Simulation summary

| crystal | case | theory | remark | stable charge with the Fermi level at the VBM of amorphous In2O3 [e] | stable charge with the Fermi level at the CBM of amorphous In2O3 [e] |
|---|---|---|---|---|---|
| copper substituting for indium together with added hydrogen near the amorphous HfO2/amorphous In2O3 interface | 3.2 angstroms inside the In2O3 (amorphous) from interface 1 | TASK | one site in one model; shallow levels aren't counted; includes a wider rearrangement of the stack; a more oxidized form may be more stable; its depth differs with its charge | 4 | 0.00 |